When Sr3InSn3 (C2/m) is calculated with r²SCAN, the states at the Fermi level per eV per atom of its element (Sr 4d) is 0.29, the states at the Fermi level per eV per atom of its element (In 5s) is 0.064, the states at the Fermi level per eV per atom of its element (In 5p) is 0.18, the states at the Fermi level per eV per atom of its element (Sn 5s) is 0.024 and the states at the Fermi level per eV per atom of its element (Sn 5p) is 0.21.
When KEu₄F₁₀ (I4/m) is calculated with r²SCAN, the states at the Fermi level is 1.10 per eV per atom.